Calculated properties

formula & space group & method & remark & result \\
\hline
Rb₆Au₂Se & Immm & r2SCAN+rVV10 & the magnetic order is undecided & maximum atomic magnetic moment μ_max 0.05 μB; saturation magnetisation μ_0M_s 0.04 T; magnitude of the spin polarization at the Fermi level 16 % \\
YCr(BO3)2 & R-3 & r²SCAN & the magnetic order is undecided & maximum atomic magnetic moment μ_max 2.46 μB; saturation magnetisation μ_0M_s 0.00 T; energy of the lowest non-ferromagnetic order relative to the ferromagnetic state 0.0 meV per magnetic atom \\
Ca₂NbO₄ & Pbca & r2SCANh & - & maximum atomic magnetic moment μ_max 0.42 μB; saturation magnetisation μ_0M_s 0.00 T; energy of the lowest non-ferromagnetic order relative to the ferromagnetic state -27 meV per magnetic atom \\
Tl₄Ni₇(PO₄)₆ & Cm & r2SCAN+U & - & maximum atomic magnetic moment μ_max 1.73 μB; saturation magnetisation μ_0M_s 0.00 T; energy of the lowest non-ferromagnetic order relative to the ferromagnetic state -3 meV per magnetic atom \\
MgMnTe4 & P21/c & r²SCAN & - & maximum atomic magnetic moment μ_max 4.43 μB; saturation magnetisation μ_0M_s 0.00 T; energy of the lowest non-ferromagnetic order relative to the ferromagnetic state -49 meV per magnetic atom \\
La₃Mn₂S₆Br & P2₁ & r²SCAN & - & maximum atomic magnetic moment μ_max 4.25 μB; saturation magnetisation μ_0M_s 0.00 T; energy of the lowest non-ferromagnetic order relative to the ferromagnetic state -40 meV per magnetic atom \\
NiTiTeO6 & R3 & r2SCAN+U & the magnetic order is undecided & maximum atomic magnetic moment μ_max 1.67 μB; saturation magnetisation μ_0M_s 0.00 T; energy of the lowest non-ferromagnetic order relative to the ferromagnetic state 0.0 meV per magnetic atom \\
CoTe₂O₅ & Pnma & r2SCAN+U & - & maximum atomic magnetic moment μ_max 2.60 μB; saturation magnetisation μ_0M_s 0.00 T; energy of the lowest non-ferromagnetic order relative to the ferromagnetic state -4 meV per magnetic atom \\